DFT results

When Sr$_{2}$HfPbO$_{6}$ (R3, no. 146) is calculated with PBEsol, the calculated minimum direct energy gap is 2.626 eV.
We ran vdW-DF-cx on CaLa$_{2}$RhO$_{6}$ (R$\bar{3}$, no. 148) and found that its N(E) within ~0.2 eV of E$_{F}$ is 0.548 states/eV per atom, its DOS spin polarization near E$_{F}$ is -79.54 % and its largest on-site spin moment is 0.565 μ_B.
We ran BLYP on FeCoPt$_{5}$ (R3m, no. 160) (+1.5% [0001] uniaxial strain) and found that its N(E) within ~0.2 eV of E$_{F}$ is 0.976 states/eV per atom, its DOS spin polarization near E$_{F}$ is -25.31 % and its largest on-site spin moment is 2.926 μ_B.
When PbZrO3 (R-3c) (on the lattice of CaZrO3) is calculated with HSE06, the average nearest-neighbor distance ⟨d$_{NN}$⟩ is 2.136 Å and the ⟨d$_{NN}$⟩ (Pb site, 3-fold coordination) is 2.465 Å.